Calculations on the surface reaction CH₃OH* → CH₃O* + H* on the (0001) face of ruthenium at an initial methylcyclopentadienyl (MeCp) coverage of 1.9 nm⁻² (periodic surface cell of 1.59 square nanometres) with r2SCAN+rVV10//rev-vdW-DF2 (remark: the same calculation in rev-vdW-DF2 missed its lab check on clean surfaces' barriers; the clean surface's cell may differ in width) yield an energy of the transition state less that on the clean surface, both relative to the gas of 0.04 eV.